We ran DFT (r2SCAN) on TaTiC2 (P4/mmm) and found that its D(E) averaged from about 0.2 eV below to about 0.2 eV above E<sub>F</sub> is 0.282 states/eV per atom, its ⟨v<sub>F</sub>⟩ is 7.274 10⁵ m/s, its shear modulus (VRH average) is 224.8 GPa, its polycrystalline Young's modulus (Hill) is 541.3 GPa, its elastic constant C<sub>11</sub> is 594.8 GPa and its elastic constant C<sub>12</sub> is 180.8 GPa.
When LaScCO (R3m, rhombohedral) is calculated with DFT-PBE (remark: doubtful), the D(E) averaged from about 0.2 eV below to about 0.2 eV above E<sub>F</sub> is 0.106 states/eV per atom.
We ran DFT (r2SCAN) on Cu<sub>5</sub>F<sub>3</sub>Cl<sub>2</sub> (R-3m, rhombohedral) (at 3 GPa) and found that its D(E) averaged from about 0.2 eV below to about 0.2 eV above E<sub>F</sub> is 0.417 states/eV per atom.
We ran PBE+D3(BJ) on LuLaTe<sub>6</sub> (Amm2, orthorhombic) and found that its D(E) averaged from about 0.2 eV below to about 0.2 eV above E<sub>F</sub> is 0.245 states/eV per atom.
When bcc elemental tin is calculated with TPSS, the D(E) averaged from about 0.2 eV below to about 0.2 eV above E<sub>F</sub> is 0.582 states/eV per atom, the ⟨v<sub>F</sub>⟩ is 14.82 10⁵ m/s and the energy difference ΔE with respect to the P63/mmc phase is -67.90 meV/atom.
When ThPd<sub>2</sub>H<sub>2</sub> (P6/mmm, hexagonal) is calculated with DFT-PBEsol, the D(E) averaged from about 0.2 eV below to about 0.2 eV above E<sub>F</sub> is 0.420 states/eV per atom.
We ran DFT-PBEsol on BaYAs (I4/mmm, tetragonal) and found that its D(E) averaged from about 0.2 eV below to about 0.2 eV above E<sub>F</sub> is 1.073 states/eV per atom.
When TiVGe2Si2 (C2) (+1.2% shear strain between [010] and [100]) is calculated with DFT-PBEsol, the D(E) averaged from about 0.2 eV below to about 0.2 eV above E<sub>F</sub> is 0.356 states/eV per atom, the strain energy E<sub>s</sub> is 0.709 meV/atom and the shear stress τ is 1.363 GPa.
When EuCuP (P6<sub>3</sub>/mmc, hexagonal) is calculated with DFT-PBEsol (remark: doubtful), the D(E) averaged from about 0.2 eV below to about 0.2 eV above E<sub>F</sub> is 0.836 states/eV per atom and the spin polarization near the Fermi level is 92.67 %.
We ran DFT (LDA) on YPd<sub>3</sub> (Pm-3m, cubic) (on the lattice of YAl3) and found that its D(E) averaged from about 0.2 eV below to about 0.2 eV above E<sub>F</sub> is 0.524 states/eV per atom and its ⟨v<sub>F</sub>⟩ is 4.294 10⁵ m/s.
When PtPd<sub>2</sub>NiSi<sub>4</sub> (Pm, monoclinic) (+1% uniaxial strain along [100]) is calculated with DFT-PBE, the D(E) averaged from about 0.2 eV below to about 0.2 eV above E<sub>F</sub> is 0.281 states/eV per atom.
We ran DFT (r2SCAN) on W<sub>2</sub>NbCN<sub>2</sub> (Pm, monoclinic) (on the lattice of Ta2NbCN2) and found that its D(E) averaged from about 0.2 eV below to about 0.2 eV above E<sub>F</sub> is 0.332 states/eV per atom.